r²SCAN run on AgCuCdInS4 in I-4 finished: mean atomic volume = 22.6 Å³/atom